Simulation summary

## low-cristobalite SiO2(101) (single-silanol coverage: 4.9 nm⁻²), band of the bend of OH bonded to Si (mixed with the antisymmetric Al-O stretch of OH bonded to Al; the lower in wavenumber of 2 such; one mode per cell) at the reacting site before the step Al-O-H* + Hf(NMe2)4 → Al-O-Hf(NMe2)3* + HNMe2 (earlier: AlMe3 monomer binds at O-H and loses Me as CH4, then H2O replaces the grafted group's Me with OH, releasing CH4 (twice)), 1.6 nm² per periodic cell
GGA-PBEsol results
remark: such values missed their lab check in r2SCAN+rVV10; less sure, as it couples to atoms that were held
harmonic frequency: 823 cm⁻¹